According to the Bethe-Salpeter equation (on r²SCAN's bands), orthorhombic GeO<sub>4</sub>Ti in Cmmm, orthorhombic has a BSE-calculated electron–hole binding energy of the lowest-lying spin-singlet exciton of 0.284 eV, an E(S<sub>1</sub>) − E(T<sub>1</sub>) of 10.8 meV and an offset above S<sub>1</sub> of the lowest singlet exciton that is not optically dark of 218 meV.
At the r²SCAN+rVV10 level, Ca4Te3S in P-4m2 shows a theoretical density of 3.28 g cm⁻³, an E<sub>hull</sub> (compound itself excluded from the hull) of 300 meV per atom and an E<sub>coh</sub> of 4.20 eV/atom.
According to r2SCAN meta-GGA, rhombohedral C<sub>2</sub>TaW<sub>2</sub> in R-3m, rhombohedral has a bulk modulus of 337 GPa.
At the r2SCAN meta-GGA level, monoclinic Al<sub>2</sub>S<sub>5</sub>Zn<sub>2</sub> in P2<sub>1</sub>, monoclinic shows a calculated smallest valence-to-conduction band separation at the same k-point of 3.72 eV.
According to r2SCAN meta-GGA, the (20-1) monoclinic Cu<sub>5</sub>La<sub>5</sub>Ni<sub>2</sub> surface in C2/m, monoclinic (no spin) has a surface formation energy of 0.90 J/m2.
According to r²SCAN+rVV10 with the gap of HSE06, with independent particles, orthorhombic As<sub>2</sub>InK<sub>2</sub>Na in Ibam, orthorhombic has a largest principal refractive index in the long-wavelength limit of 2.79 and a WDD single-effective-oscillator energy E<sub>o</sub> of 3.6 eV.
At the r²SCAN+rVV10 level, the (10-1) triclinic Ag<sub>2</sub>Cl<sub>6</sub>Cr surface in P-1, triclinic shows a work function φ of 6.69 eV.
According to r2SCAN meta-GGA, orthorhombic Cd<sub>2</sub>O<sub>4</sub>Si in Pnma, orthorhombic has an atomic volume of 15.5 Å³/atom.
At the BSE on r²SCAN level, ZnInCl3 in P1 shows a Cl K-edge linear dichroism of 0.23 Mb and an energy of the first Cl K-edge peak below the conduction band minimum (BSE) of 0.7 eV.
At the Meep, on r²SCAN+rVV10 level, hexagonal AlZn<sub>7</sub> in P-6m2, hexagonal shows a WGP extinction ratio at 365 nm of 31.6 dB and a wire-grid transmittance T at λ = 365 nm of 85 %.
At the r²SCAN with independent particles and HSE06's gap level, monoclinic AgGaTe<sub>3</sub>Zn in Cm, monoclinic shows a polarization anisotropy of the absorption onset of 0.47 eV, an independent-particle electronic dielectric constant of 8.60, a theoretical maximum solar cell efficiency for a film 500 nm thick of 27.8 % and an α(589 nm) of 5.25 per μm.
At the r²SCAN+rVV10 level, parkerite (Bi<sub>2</sub>Ni<sub>3</sub>S<sub>2</sub>) shows a formation energy per atom of -0.33 eV/atom.
At the Boltzmann equation in r²SCAN+rVV10 level, tetragonal Al<sub>2</sub>SnTe in I-42d, tetragonal shows a Wigner coherence term as a fraction of the total lattice thermal conductivity at 300 K (r2SCAN, Boltzmann transport) of 0.84 %, a max/min LTC anisotropy at 300 K (DFT-r2SCAN + BTE) of 1.16, a smallest eigenvalue of the κ<sub>L</sub> tensor at 300 K (r2SCAN-BTE) of 16.67 W m-1 K-1, a mean relative spectral width of the phonon modes at 300 K from Boltzmann transport theory at the r²SCAN level of 0.69 % and a lattice thermal conductivity (κ<sub>xx</sub> + κ<sub>yy</sub> + κ<sub>zz</sub>)/3 at 300 K (r2SCAN, BTE) of 18.41 W m-1 K-1.
According to Meep, on r²SCAN, ZrNi4Ge2 in P42/mnm has a WGP extinction ratio at 365 nm of 23.0 dB and a wire-grid transmittance T at λ = 365 nm of 65 %.
At the HSE06 hybrid DFT level, monoclinic GeNaO<sub>5</sub>Sb in C2/c, monoclinic shows a calculated VBM–CBM gap of 4.18 eV.
According to r2SCAN meta-GGA, rhombohedral As<sub>4</sub>CdGa<sub>4</sub>Se in R3m, rhombohedral has a lattice contribution to the thermal conductivity along a at 300 K (Boltzmann transport, r2SCAN functional) of 14.52 W m-1 K-1, a κ<sub>lat</sub>,b (300 K, BTE, r2SCAN) of 14.52 W m-1 K-1, a r2SCAN BTE lattice thermal conductivity along c at 300 K of 5.89 W m-1 K-1, a Λ<sub>50</sub> at 300 K (phonon BTE, r2SCAN) of 58.3 nm, a directionally averaged lattice thermal conductivity κ<sub>l</sub> at 300 K for a monoisotopic composition (Peierls–Boltzmann equation, r2SCAN) of 11.89 W m-1 K-1 and a r2SCAN BTE 4ph share of heat-carrying phonon scattering at T = 300 K of 13.2 %.